GGA-PBEsol predicts that Pd1 Rh1 (P4/mmm, No. 123) has a heat of formation of 0.11 eV atom⁻¹.
GGA-PBEsol predicts that eta-AuSn4 (Ccce, No. 68) has a heat of formation of -0.13 eV atom⁻¹. In the lab, AuSn4 (phase not stated) shows a formation enthalpy of -9.25 kcal/mol (298.15 K).